Formula & Space group & Case & Functional & Remark & Result \\
\hline
3C-SiC & F-43m & Ge on Si's site next to a vacancy of Si, in the lowest form on its migration path & PBEsol & not checked against measurements & relaxation volume of the defect with charge 0 -7.0 Å³ \\
RhSi & Pnma & Ni on Rh's site & r²SCAN & - & relaxation volume in a 192-site supercell -3.0 Å³; shortest defect–Si distance 2.36 angstrom; QTAIM charge of the Ni defect atom -0.22 e \\